crystal, space group, system, theory, average volume per atom [Å³ per atom]
Ga2GeNi12Ta, No. 139, "biaxial ε∥ = -3%, (001) plane", r2SCAN, 11.0